Relaxed structures from a DFT study of an O vacancy near the interface of monoclinic HfO2(001) on amorphous SiO2

They can include metastable forms and reference structures, such as a clean host or a free molecule. Learned potentials proposed many of the starting structures, and made any amorphous part.

A reaction's end (H2Hf50O177Si39, charge +2), relaxed in r2SCAN:
268
Lattice="11.4649 0 0 0.1224 11.5557 0 0 0 26.6217" pbc="T T T"
O 0.53 4.085 0.028
O 10.461 1.857 0.082
O 2.876 8.644 0.071
O 7.923 8.857 0.108
O 3.416 11.314 0.079
O 1.19 6.723 0.21
O 6.082 4.157 0.279
O 2.749 2.289 0.487
O 0.573 9.3 0.492
O 7.428 0.266 0.601
O 9.637 5.281 0.554
Hf 5.657 11.407 0.629
O 5.478 7.002 0.713
Hf 3.564 6.777 0.868
Hf 9.975 9.022 0.951
Hf 0.75 2.24 1.194
Hf 7.7 4.512 1.198
Hf 4.666 3.189 1.348
Hf 9.097 0.805 1.373
Hf 2.376 10.096 1.527
Hf 0.112 5.584 1.565
O 3.562 4.919 1.734
Hf 6.802 8.011 1.66
O 1.153 0.315 1.763
O 8.26 2.709 1.786
O 5.804 9.736 1.865
O 10.61 7.363 1.996
O 5.431 1.461 2.347
O 10.094 10.705 2.389
O 0.876 3.774 2.529
O 7.72 6.174 2.451
O 3.25 8.348 2.552
O 10.776 1.759 2.724
O 8.586 8.683 2.708
O 6.254 4.045 2.802
O 3.805 10.969 2.779
O 1.608 6.269 2.858
O 3.493 2.858 3.207
O 10.302 5.128 3.24
O 8.103 0.574 3.266
O 1.207 9.739 3.263
O 5.851 7.588 3.478
Hf 0.173 0.005 3.622
Hf 7.099 2.307 3.645
Hf 2.585 4.629 3.673
Hf 9.462 6.976 3.681
Hf 4.79 9.353 3.719
Hf 3.935 1.063 3.995
Hf 10.818 3.363 4.126
Hf 6.282 5.7 4.144
Hf 1.732 7.939 4.106
Hf 8.627 10.316 4.065
O 1.893 0.801 4.398
O 6.611 10.044 4.442
O 8.811 3.052 4.496
O 4.282 5.402 4.473
O 11.184 7.575 4.564
O 5.821 1.325 5.022
O 10.502 10.554 5.039
O 1.266 3.647 5.097
O 8.181 5.936 5.116
O 3.605 8.255 5.152
O 11.101 1.476 5.329
O 4.326 10.73 5.341
O 6.552 3.794 5.375
O 2.023 6.085 5.435
O 8.894 8.397 5.355
O 3.549 2.066 5.888
O 1.321 8.983 5.926
O 8.235 11.315 5.917
O 10.458 4.385 5.968
O 5.918 6.607 6.048
Hf 1.551 1.749 6.248
Hf 8.438 4.071 6.314
Hf 10.801 8.646 6.304
Hf 6.235 10.976 6.263
Hf 3.893 6.372 6.354
Hf 9.852 0.439 6.677
Hf 5.268 2.764 6.679
Hf 3.063 9.669 6.716
Hf 0.737 5.067 6.759
Hf 7.66 7.363 6.758
O 2.081 11.459 7.034
O 8.909 2.252 7.13
O 4.318 4.547 7.144
O 6.668 9.136 7.098
O 11.269 6.86 7.221
O 10.829 10.309 7.64
O 6.165 1.074 7.653
O 1.61 3.364 7.722
O 8.535 5.664 7.787
O 3.956 7.973 7.764
O 0.048 1.326 7.948
O 4.734 10.542 7.926
O 6.957 3.654 7.992
O 9.311 8.222 7.993
O 2.403 5.927 8.067
O 8.768 0.112 8.518
O 4.221 2.442 8.527
O 1.974 9.325 8.527
O 11.099 4.71 8.646
O 6.623 7.041 8.697
Hf 7.825 1.879 8.864
Hf 5.615 8.819 8.917
Hf 1.035 11.134 8.851
Hf 3.279 4.213 8.955
Hf 10.192 6.524 8.995
Hf 4.635 0.61 9.263
Hf 0.129 2.893 9.341
Hf 9.338 9.861 9.31
Hf 7.038 5.21 9.411
Hf 2.458 7.574 9.418
O 2.636 0.3 9.657
O 7.35 9.531 9.734
O 9.587 2.489 9.859
O 5.038 4.909 9.879
O 0.474 7.114 9.902
O 11.221 10.124 10.201
O 6.512 0.84 10.256
O 1.928 3.241 10.337
O 4.377 7.727 10.393
O 0.387 1.016 10.548
O 7.276 3.291 10.536
O 8.895 5.431 10.485
O 5.079 10.224 10.501
O 9.591 7.974 10.626
O 2.761 5.597 10.687
O 4.237 1.67 11.056
O 2.072 8.787 11.143
O 8.924 10.964 11.13
O 11.172 3.944 11.386
Hf 2.245 1.212 11.53
Hf 9.172 3.572 11.522
O 6.648 6.151 11.562
Hf 7.011 10.479 11.571
Hf 4.654 5.919 11.653
Hf 0.103 8.255 11.657
Hf 6.035 2.204 11.788
Hf 10.714 11.497 11.836
Hf 3.825 9.444 11.906
Hf 1.503 4.647 12.004
Hf 8.414 7.126 12.104
O 2.978 11.125 12.3
O 7.515 8.774 12.43
O 4.927 3.871 12.537
O 1.354 6.821 12.651
O 10.95 9.787 12.705
O 7.145 0.69 12.843
O 9.579 1.667 12.752
O 2.426 2.924 12.855
O 10.365 6.984 12.887
O 3.946 7.644 12.999
O 0.674 0.65 13.128
O 7.554 3.088 13.068
O 5.424 10.495 13.057
O 9.156 4.84 13.306
O 3.13 5.336 13.355
O 4.696 1.577 13.573
Si 8.2 1.688 13.627
Si 3.896 3.09 13.568
Si 2.648 6.865 13.639
H 11.506 5.077 13.67
H 8.379 4.487 13.782
Si 4.997 0.033 14.222
Si 10.223 5.874 14.165
O 1.581 9.82 14.274
Si 0.849 11.307 14.467
O 8.758 6.821 14.61
O 10.794 11.066 15.026
O 3.765 3.396 15.103
O 2.265 7.412 15.107
O 3.909 10.983 15.054
O 8.186 1.66 15.243
O 6.124 0.231 15.343
Si 1.596 8.819 15.573
O 1.55 0.436 15.7
O 10.576 5.371 15.694
O 8.98 9.216 15.757
Si 8.515 7.672 15.991
O 11.506 8.676 15.982
Si 10.405 9.892 16.085
Si 6.873 1.354 16.22
Si 2.921 11.135 16.314
O 5.979 2.709 16.379
O 6.979 7.656 16.442
Si 4.576 3.54 16.49
O 4.764 5.132 16.657
O 2.435 9.622 16.71
O 9.347 7.006 17.217
Si 10.504 5.871 17.257
O 3.499 0.343 17.53
O 10.442 10.553 17.534
O 3.573 2.982 17.609
O 0.462 6.525 17.629
O 4.738 7.652 17.623
O 7.219 0.749 17.669
Si 6.251 8.238 17.776
O 6.496 9.826 17.786
Si 4.387 6.087 17.919
O 2.858 5.935 18.341
Si 3.159 1.66 18.431
O 10.217 4.738 18.401
Si 7.121 11.028 18.685
O 1.59 1.621 18.776
Si 1.433 6.383 18.916
O 5.335 5.528 19.097
Si 10.187 10.654 19.123
O 6.814 7.678 19.2
O 8.573 10.69 19.336
O 10.806 0.422 19.66
O 4.096 1.658 19.723
O 1.543 7.792 19.667
O 6.017 11.277 19.836
Si 10.899 4.43 19.881
O 0.817 5.275 19.915
O 10.886 9.387 19.854
Si 0.517 1.478 19.991
Si 6.339 6.372 20.035
O 11.231 2.885 20.127
O 7.602 5.46 20.389
Si 0.854 8.972 20.502
O 1.92 10.201 20.496
Si 4.957 0.714 20.705
O 9.962 4.854 21.129
O 1.351 1.046 21.331
O 5.513 6.727 21.394
O 6.027 1.642 21.476
O 3.952 11.518 21.629
Si 8.46 4.995 21.677
Si 2.337 11.253 21.674
O 5.293 4.115 21.918
O 0.606 8.524 22.041
O 7.83 3.579 22.226
Si 6.331 2.948 22.362
Si 5.069 5.619 22.491
O 8.362 6.169 22.812
O 3.567 5.754 23.013
O 1.826 10.59 23.088
Si 0.8 9.342 23.42
O 6.001 5.766 23.811
O 6.041 2.432 23.881
Si 7.367 6.557 24.046
O 10.836 9.845 23.962
O 10.08 0.713 24.316
O 1.672 4.745 24.324
O 7.07 8.119 24.289
O 11.249 2.981 24.386
Si 3.21 5.166 24.488
O 8.296 10.354 24.464
O 3.496 1.4 24.56
O 1.333 8.355 24.585
O 10.648 5.473 24.759
Si 9.809 10.762 24.784
Si 4.774 2.405 24.86
O 4.092 3.858 24.89
Si 0.315 4.365 25.038
Si 11.063 1.616 25.179
Si 7.265 9.397 25.276
O 8.074 5.988 25.409
O 3.474 6.223 25.633
O 1.088 1.053 25.662
O 5.937 10.203 25.682
Si 9.647 6.188 25.797
Si 2.724 1.077 25.951
O 10.105 7.701 26.006
Si 1.375 8.203 26.181
O 5.177 1.816 26.343
O 9.957 10.773 26.409

A reaction's end (H2Hf50O177Si39, charge +2), relaxed in r2SCAN:
268
Lattice="11.4649 0 0 0.1224 11.5557 0 0 0 26.6217" pbc="T T T"
O 0.542 4.082 0.049
O 10.487 1.843 0.105
O 2.888 8.646 0.095
O 7.935 8.83 0.107
O 3.439 11.32 0.092
O 1.196 6.729 0.223
O 6.131 4.16 0.306
O 2.78 2.293 0.513
O 9.635 5.293 0.53
O 0.587 9.303 0.518
O 7.446 0.245 0.63
Hf 5.675 11.392 0.646
O 5.476 6.995 0.741
Hf 3.563 6.774 0.904
Hf 9.991 9.012 0.966
Hf 0.777 2.231 1.213
Hf 7.744 4.493 1.233
Hf 9.12 0.786 1.394
Hf 4.703 3.188 1.373
Hf 2.394 10.095 1.545
Hf 0.122 5.579 1.574
Hf 6.815 7.997 1.669
O 1.175 0.308 1.783
O 8.287 2.686 1.814
O 3.587 4.907 1.754
O 5.822 9.723 1.883
O 10.623 7.353 2.014
O 5.454 1.451 2.372
O 10.118 10.689 2.413
O 0.892 3.769 2.546
O 7.736 6.164 2.47
O 3.267 8.34 2.573
O 10.799 1.747 2.744
O 8.6 8.671 2.725
O 6.277 4.027 2.825
O 3.828 10.96 2.795
O 1.629 6.261 2.858
O 3.514 2.848 3.23
O 10.303 5.108 3.236
O 8.129 0.556 3.293
O 1.227 9.729 3.283
O 5.871 7.575 3.498
Hf 0.311 11.547 3.645
Hf 7.119 2.286 3.666
Hf 2.597 4.615 3.687
Hf 9.474 6.961 3.697
Hf 4.808 9.338 3.736
Hf 3.953 1.05 4.014
Hf 10.834 3.35 4.142
Hf 1.745 7.926 4.121
Hf 8.646 10.298 4.088
Hf 6.296 5.686 4.16
O 1.912 0.785 4.417
O 8.83 3.037 4.514
O 4.296 5.392 4.485
O 6.629 10.031 4.457
O 11.199 7.546 4.588
O 5.841 1.302 5.044
O 1.28 3.627 5.113
O 8.195 5.918 5.133
O 10.523 10.536 5.066
O 3.62 8.233 5.17
O 11.117 1.458 5.349
O 6.569 3.769 5.388
O 2.034 6.066 5.444
O 8.914 8.376 5.379
O 4.339 10.708 5.359
O 3.569 2.04 5.912
O 1.335 8.963 5.942
O 8.252 11.285 5.945
O 10.471 4.38 5.977
O 5.933 6.577 6.07
Hf 1.567 1.73 6.264
Hf 8.451 4.053 6.332
Hf 10.819 8.617 6.333
Hf 6.251 10.951 6.281
Hf 3.905 6.354 6.363
Hf 9.87 0.413 6.701
Hf 5.301 2.729 6.693
Hf 3.078 9.646 6.734
Hf 0.743 5.054 6.781
Hf 7.677 7.338 6.778
O 8.931 2.233 7.141
O 4.335 4.515 7.144
O 6.667 9.103 7.1
O 2.096 11.436 7.056
O 11.293 6.85 7.27
O 6.186 1.041 7.672
O 1.619 3.345 7.734
O 10.845 10.276 7.675
O 8.548 5.642 7.808
O 3.968 7.951 7.783
O 4.745 10.518 7.943
O 0.061 1.294 7.965
O 6.971 3.631 7.998
O 9.316 8.194 8.026
O 2.422 5.901 8.066
O 8.807 0.097 8.547
O 4.246 2.411 8.548
O 1.969 9.289 8.543
O 11.113 4.687 8.665
O 6.637 7.028 8.716
Hf 7.862 1.866 8.886
Hf 3.303 4.181 8.926
Hf 5.636 8.797 8.927
Hf 1.044 11.106 8.862
Hf 10.193 6.507 9.057
Hf 4.662 0.579 9.279
Hf 9.342 9.829 9.345
Hf 0.11 2.863 9.357
Hf 7.055 5.192 9.427
Hf 2.455 7.54 9.427
O 2.66 0.235 9.674
O 7.352 9.581 9.699
O 9.599 2.461 9.879
O 5.026 4.897 9.882
O 0.492 7.052 9.97
O 6.534 0.835 10.273
O 2.007 3.126 10.324
O 11.254 10.081 10.252
O 4.386 7.689 10.419
O 7.271 3.288 10.53
O 8.904 5.412 10.491
O 5.09 10.201 10.52
O 0.403 0.966 10.571
O 2.728 5.569 10.697
O 9.62 7.969 10.68
O 4.253 1.591 11.103
O 2.101 8.689 11.161
O 8.948 10.934 11.164
O 11.245 3.844 11.34
Hf 2.272 1.113 11.541
O 6.633 6.088 11.55
Hf 9.152 3.598 11.587
Hf 4.653 5.913 11.646
Hf 11.521 8.365 11.609
Hf 7.019 10.485 11.581
Hf 6.059 2.206 11.79
Hf 1.602 4.407 11.913
Hf 3.869 9.396 11.919
Hf 10.712 11.533 11.894
Hf 8.336 7.046 12.281
O 7.428 8.736 12.321
O 2.952 11.027 12.326
O 4.848 3.87 12.554
O 9.58 1.646 12.8
O 10.971 9.827 12.782
O 7.147 0.685 12.872
O 2.453 2.817 12.905
O 7.531 3.082 13.027
O 10.445 6.964 12.973
O 4.058 7.644 13.073
O 5.426 10.48 13.097
O 0.689 0.651 13.179
O 9.419 4.703 13.215
O 1.309 7.484 13.235
O 2.904 5.48 13.312
H 0.444 5.01 13.502
O 4.729 1.549 13.636
Si 8.187 1.725 13.65
Si 3.925 3.005 13.609
Si 10.556 5.584 13.875
Si 2.787 6.996 13.856
H 0.654 7.637 13.94
Si 5.05 0.006 14.282
O 8.164 6.867 14.281
O 1.697 9.912 14.416
Si 0.899 11.359 14.553
O 3.764 3.484 15.095
O 3.967 10.999 15.154
O 10.88 11.048 15.165
O 8.183 1.729 15.265
O 6.181 0.248 15.386
O 2.592 7.557 15.364
O 9.093 9.038 15.428
O 10.737 5.424 15.465
O 1.624 0.587 15.716
Si 8.314 7.62 15.695
Si 1.749 8.927 15.723
O 0.173 8.612 15.931
Si 10.422 9.729 16.011
Si 6.877 1.427 16.242
O 5.96 2.777 16.363
O 6.883 7.858 16.373
Si 2.968 11.285 16.383
Si 4.591 3.66 16.478
O 4.762 5.261 16.611
O 9.134 6.795 16.847
O 2.423 9.819 16.891
Si 10.407 5.831 17.037
O 3.58 0.534 17.549
O 10.202 10.165 17.525
O 3.599 3.159 17.634
O 0.247 6.598 17.58
O 4.675 7.777 17.608
O 7.201 0.854 17.709
Si 6.203 8.34 17.754
O 6.462 9.923 17.826
Si 4.28 6.215 17.851
O 10.145 4.652 18.148
O 2.713 6.072 18.131
Si 3.178 1.836 18.448
O 1.598 1.766 18.715
Si 7.079 11.129 18.716
Si 1.287 6.382 18.8
O 5.122 5.641 19.102
O 6.757 7.696 19.148
Si 10.108 10.584 19.075
O 10.86 0.36 19.314
O 8.523 10.792 19.388
Si 10.789 4.365 19.659
O 0.745 5.151 19.694
O 1.364 7.724 19.666
Si 0.449 1.467 19.828
O 4.061 1.821 19.776
O 5.942 11.381 19.832
O 11.05 2.813 19.969
Si 6.224 6.414 19.99
O 10.778 9.409 19.967
O 7.454 5.435 20.293
Si 0.763 8.931 20.529
O 1.867 10.126 20.475
Si 4.879 0.795 20.717
O 9.859 4.873 20.884
O 1.209 0.997 21.198
O 5.474 6.773 21.392
O 5.953 1.655 21.55
Si 8.395 5.008 21.537
O 3.717 0.009 21.567
Si 2.236 11.245 21.603
O 5.273 4.147 21.937
O 7.814 3.595 22.149
O 0.579 8.485 22.076
Si 6.317 2.983 22.375
Si 5.063 5.659 22.497
O 8.349 6.191 22.672
O 1.744 10.623 23.043
O 3.573 5.781 23.055
Si 0.774 9.344 23.428
O 6.03 5.812 23.788
O 6.093 2.493 23.916
Si 7.417 6.587 23.959
O 10.805 9.819 23.982
O 7.128 8.148 24.24
O 10.116 0.705 24.336
O 11.244 2.987 24.41
O 1.722 4.683 24.352
Si 3.24 5.168 24.524
O 8.289 10.398 24.499
O 3.542 1.428 24.583
O 1.355 8.396 24.604
O 10.723 5.503 24.76
Si 9.812 10.766 24.808
Si 4.825 2.429 24.894
O 4.149 3.886 24.942
Si 0.347 4.359 25.056
Si 11.087 1.617 25.2
O 8.146 6.005 25.295
Si 7.279 9.392 25.278
O 1.122 1.073 25.676
O 3.47 6.236 25.665
O 5.944 10.179 25.703
Si 9.683 6.202 25.771
Si 2.76 1.092 25.966
O 10.14 7.711 26.015
Si 1.387 8.211 26.197
O 5.22 1.82 26.371
O 9.969 10.77 26.434

A reaction's end (H2Hf50O177Si39, charge +2), relaxed in r2SCAN:
268
Lattice="11.4649 0 0 0.1224 11.5557 0 0 0 26.6217" pbc="T T T"
O 0.532 4.088 0.042
O 10.476 1.856 0.097
O 2.88 8.646 0.085
O 7.935 8.852 0.113
O 3.431 11.32 0.082
O 1.181 6.731 0.208
O 6.124 4.16 0.289
O 2.766 2.296 0.502
O 9.647 5.298 0.547
O 0.584 9.313 0.506
O 7.439 0.266 0.62
O 5.476 7.006 0.744
Hf 5.668 11.409 0.662
Hf 3.562 6.785 0.916
Hf 9.992 9.026 0.968
Hf 0.768 2.243 1.208
Hf 7.735 4.508 1.22
Hf 9.114 0.799 1.389
Hf 4.702 3.196 1.365
Hf 2.397 10.104 1.537
Hf 0.128 5.589 1.575
O 3.591 4.912 1.742
Hf 6.823 8.002 1.671
O 1.175 0.319 1.77
O 8.291 2.705 1.803
O 5.841 9.735 1.881
O 10.63 7.366 2.006
O 5.463 1.464 2.36
O 10.122 10.703 2.403
O 0.904 3.781 2.538
O 7.747 6.174 2.465
O 3.282 8.361 2.562
O 10.803 1.761 2.737
O 8.61 8.682 2.724
O 6.284 4.043 2.813
O 1.655 6.283 2.835
O 3.845 10.979 2.77
O 3.53 2.865 3.223
O 10.326 5.129 3.245
O 8.134 0.573 3.283
O 1.239 9.746 3.274
O 5.885 7.593 3.496
Hf 0.203 0.01 3.638
Hf 7.135 2.309 3.661
Hf 2.614 4.632 3.679
Hf 9.491 6.979 3.699
Hf 4.826 9.359 3.728
Hf 3.967 1.066 4.005
Hf 10.852 3.364 4.139
Hf 1.762 7.943 4.113
Hf 8.662 10.316 4.083
Hf 6.316 5.702 4.157
O 1.928 0.805 4.401
O 8.847 3.049 4.509
O 4.314 5.414 4.467
O 6.647 10.049 4.451
O 11.218 7.574 4.571
O 5.859 1.324 5.032
O 1.3 3.648 5.1
O 8.217 5.937 5.13
O 10.54 10.557 5.051
O 3.639 8.257 5.156
O 11.139 1.478 5.339
O 4.359 10.735 5.341
O 6.591 3.792 5.377
O 2.051 6.087 5.419
O 8.935 8.397 5.378
O 3.59 2.059 5.899
O 1.357 8.979 5.932
O 8.274 11.313 5.934
O 10.493 4.388 5.974
O 5.955 6.602 6.059
Hf 1.588 1.755 6.257
Hf 8.475 4.07 6.328
Hf 3.924 6.381 6.348
Hf 10.842 8.637 6.327
Hf 6.272 10.975 6.274
Hf 9.894 0.433 6.692
Hf 5.321 2.751 6.683
Hf 3.099 9.675 6.72
Hf 0.767 5.077 6.767
Hf 7.698 7.358 6.778
O 2.114 11.461 7.036
O 8.965 2.255 7.144
O 4.362 4.543 7.119
O 6.701 9.129 7.093
O 11.296 6.86 7.238
O 6.216 1.067 7.66
O 1.647 3.372 7.715
O 10.87 10.3 7.652
O 8.579 5.659 7.804
O 3.996 7.979 7.763
O 4.772 10.544 7.922
O 0.088 1.326 7.959
O 7.005 3.648 7.99
O 2.446 5.939 8.033
O 9.345 8.211 8.039
O 8.832 0.114 8.538
O 4.27 2.44 8.528
O 2.01 9.329 8.524
O 11.147 4.716 8.66
O 6.667 7.046 8.703
Hf 7.895 1.888 8.886
Hf 3.336 4.217 8.907
Hf 5.662 8.821 8.918
Hf 1.071 11.134 8.858
Hf 10.226 6.527 9.052
Hf 4.684 0.607 9.263
Hf 9.375 9.856 9.339
Hf 0.15 2.894 9.354
Hf 7.102 5.209 9.417
Hf 2.495 7.581 9.408
O 2.682 0.283 9.658
O 7.384 9.57 9.707
O 9.637 2.486 9.899
O 5.092 4.907 9.854
O 0.526 7.124 9.896
O 11.266 10.124 10.217
O 6.564 0.847 10.253
O 2.011 3.215 10.304
O 4.421 7.732 10.395
O 7.316 3.302 10.53
O 8.944 5.419 10.503
O 5.111 10.234 10.497
O 0.436 1.016 10.562
O 2.829 5.601 10.609
O 9.68 7.94 10.733
O 4.284 1.627 11.071
O 2.107 8.79 11.139
O 8.955 10.96 11.144
O 11.264 3.946 11.376
Hf 2.299 1.177 11.53
O 6.684 6.133 11.535
Hf 9.187 3.614 11.597
Hf 4.708 5.918 11.616
Hf 7.029 10.506 11.562
Hf 0.126 8.283 11.66
Hf 6.094 2.211 11.782
Hf 10.736 11.527 11.843
Hf 1.629 4.58 11.88
Hf 3.867 9.438 11.9
Hf 8.354 7.091 12.281
O 7.46 8.773 12.34
O 2.986 11.096 12.325
O 4.952 3.859 12.501
O 1.373 6.779 12.577
O 10.972 9.81 12.714
O 9.609 1.647 12.797
O 2.47 2.892 12.849
O 7.165 0.685 12.865
O 7.576 3.083 13.032
O 3.962 7.646 12.995
O 5.432 10.496 13.07
O 0.681 0.638 13.163
O 10.453 7.032 13.157
O 9.446 4.706 13.294
O 3.164 5.327 13.288
O 4.722 1.578 13.603
Si 8.214 1.71 13.639
Si 3.943 3.083 13.55
Si 2.659 6.847 13.575
H 0.453 4.885 13.71
Si 10.607 5.595 13.855
Si 5.003 0.029 14.236
O 8.096 6.877 14.281
O 1.575 9.783 14.262
Si 0.82 11.256 14.472
O 3.808 3.478 15.069
O 2.223 7.345 15.055
O 3.903 10.994 15.071
O 10.772 11 15.051
O 8.175 1.675 15.261
O 6.123 0.219 15.37
Si 1.578 8.766 15.538
O 8.947 9.073 15.528
O 10.781 5.248 15.63
O 1.508 0.374 15.725
H 0.066 4.633 15.688
Si 8.229 7.62 15.685
O 11.489 8.596 15.942
Si 10.328 9.755 16
Si 6.868 1.355 16.23
Si 2.894 11.085 16.317
O 5.961 2.703 16.408
O 6.819 7.747 16.424
Si 4.572 3.548 16.486
O 4.758 5.129 16.744
O 2.424 9.554 16.682
O 9.126 6.75 16.775
Si 10.337 5.864 17.247
O 3.506 2.945 17.527
O 10.211 10.306 17.491
O 3.424 0.288 17.568
O 7.205 0.751 17.686
O 0.213 6.602 17.685
O 4.617 7.677 17.654
Si 6.134 8.271 17.784
O 6.387 9.854 17.83
Si 4.255 6.114 17.933
O 2.671 5.96 18.161
O 10.08 4.676 18.31
Si 3.09 1.653 18.393
O 1.513 1.671 18.713
Si 7.053 11.048 18.708
Si 1.299 6.362 18.886
Si 10.084 10.56 19.074
O 5.072 5.606 19.226
O 6.722 7.654 19.174
O 8.488 10.669 19.379
O 10.768 0.342 19.465
O 4.006 1.699 19.699
O 1.441 7.711 19.717
Si 10.781 4.356 19.809
O 0.723 5.159 19.793
O 5.947 11.331 19.846
Si 0.416 1.428 19.888
O 10.801 9.335 19.864
O 11.054 2.803 20.038
Si 6.21 6.394 20.059
O 7.469 5.441 20.342
Si 0.769 8.929 20.523
O 1.846 10.146 20.476
Si 4.86 0.757 20.693
O 9.857 4.858 21.024
O 1.221 1 21.241
O 5.905 1.687 21.485
O 5.501 6.791 21.467
Si 8.365 4.998 21.618
Si 2.24 11.237 21.628
O 3.845 11.539 21.585
O 5.256 4.17 21.958
O 0.539 8.503 22.065
O 7.781 3.573 22.179
Si 6.274 2.974 22.369
Si 5.049 5.669 22.551
O 8.309 6.174 22.748
O 3.549 5.802 23.068
O 1.748 10.602 23.056
Si 0.755 9.339 23.433
O 6.045 2.45 23.892
O 5.995 5.798 23.858
Si 7.376 6.584 24.031
O 10.792 9.828 23.98
O 10.098 0.713 24.328
O 1.688 4.713 24.343
O 7.094 8.148 24.275
O 11.237 2.988 24.4
Si 3.21 5.174 24.534
O 8.276 10.396 24.492
O 3.51 1.418 24.574
O 1.336 8.381 24.594
O 10.679 5.494 24.758
Si 9.796 10.774 24.807
Si 4.788 2.419 24.885
O 4.116 3.877 24.916
Si 0.321 4.365 25.053
Si 11.073 1.62 25.196
Si 7.265 9.409 25.293
O 8.113 6.012 25.367
O 1.104 1.067 25.668
O 3.461 6.227 25.679
O 5.933 10.198 25.711
Si 9.672 6.209 25.793
Si 2.739 1.088 25.965
O 10.128 7.72 26.01
Si 1.379 8.213 26.192
O 5.197 1.823 26.36
O 9.96 10.781 26.428
